Computed values

Crystal, Symmetry, Theory, Highest polar LO phonon frequency [cm^-1]
SrMn₂(P₂O₇)₂, P1̄, r2SCAN+U and HSE06, 1262
Ba₃Cr₂S₆, R3̄c, r2SCAN and PBEsol+U, 329
NaP₄N₇, C2/c, r2SCAN, 1427
Pr₄O₄Se₃, Amm2, r2SCAN, 519
La₂AgPtO₆, C2/m, r2SCAN and HSE06, 642
AgCuIn₂Te₄, I4̄, r2SCAN and r2SCAN+rVV10, 182
Sr2TiSnO6, C2/m, r2SCAN, 762
O3-lithium chromite, -, r2SCAN+U and HSE06, 726
BaAgP, P6₃/mmc, r2SCAN and r2SCAN+rVV10, 261
Bi₂NiGaO₆, R3, r2SCAN+U and HSE06, 623
Al₅Sb₃Se₃, Pmm2, r2SCAN and r2SCAN+rVV10, 418
AgPd(BF4)F2, P1, r2SCAN, 1174
Li₄Sr₃Ge₂N₆, C2/m, r2SCAN, 787
La₂YIn₃Te₆, C2/m, r2SCAN and r2SCAN+rVV10, 171
MgHgS₂, R3m, r2SCAN, 381
half-Heusler ErAuSn, -, r2SCAN, 139
manganese(III) arsenate (MnAsO₄), P2₁/c, r2SCAN+U and HSE06, 963
Li3TaO4, Pmn21, r2SCAN, 859
monoclinic potassium gadolinium double tungstate, -, r2SCAN and HSE06, 945
Ca₃Cu₂O₄Br₂, I4/mmm, r2SCAN+rVV10 and HSE06, 685
Zn2B2O5, P-1, r2SCAN, 1538
stannous chlorophosphate (Sn₂(PO₄)Cl), Ama2, r2SCAN, 1117
Sr₂Cu(SeO₃)₃, P1̄, r2SCAN and HSE06, 841
Ca₂NiMnO₆, P312, r2SCAN+U and HSE06, 702
Ba₂CoWO₆, Fm3̄m, PBEsol+U, 699
germanium oxide (GeO₂), Pna2₁, r2SCAN, 965
Dy2Co(SO4)2(TeO3)2, P-1, r2SCAN+U and HSE06, 1228
BaAgAuF₆, C2, r2SCAN, 624
CoFeF₆, P1̄, r2SCAN+U and HSE06, 678
Ba₂H₃I, P3̄m1, r2SCAN, 949
K₃Al₂As₃, P2₁/m, r2SCAN and r2SCAN+rVV10, 409
Bi(HSeO₃)(SeO₃), Cmc2₁, r2SCAN and r2SCAN+rVV10, 3697